{"formula": "unsupported 8-cation-layer (101) slab cleaved from ferroelectric o-HfO2 (Pca21)", "case": "polar c axis, 1 NH substituting for O per face in a 36 Å² surface cell", "xc": "r²SCAN on r²SCAN+rVV10 geometries", "remark": "not checked against measurements", "E(parent bulk) − E(monoclinic P21/c bulk) [meV per cation]": 61.7}